Simulation summary

crystal, symmetry, case, theory, remark, total magnetic moment per atom [μB/atom]
Mn8Co10NiPd, "I4/mmm, No. 139", P = 7.5 GPa, r²SCAN, -, 1.84
Pb3Sc2Cr2As2O5, I4/mmm, -, PBEsol, -, 0.00
Co5In2Ni, R3m, +1% biaxial strain in the (10-10) plane, PBEsol, -, 1.05
ZrTiVTe6, "Cm, No. 8", -, HSE06+D3(BJ), not the ground state, 0.20